compound  case  theory  remark  fraction of the conduction band edge state on zinc [%]  spin splitting at the bottom of the conduction band (E_minority − E_majority) [eV]
γ-InSe in space group R3m with Zn on 6.25% of its In sites, N(Zn) = 1.1×10²¹ cm⁻³  layered bulk, q = 0 dopants in a periodic supercell, site adjacent to 3 Se and 1 In on the −z side of its layer, cell fixed at the host r2SCAN+rVV10 lattice, dopant site 3m, spin-orbit coupling not included  r2SCAN on r2SCAN+rVV10 geometries  not checked against measurements; another form is close in energy, and other methods may prefer it  1.1  0.005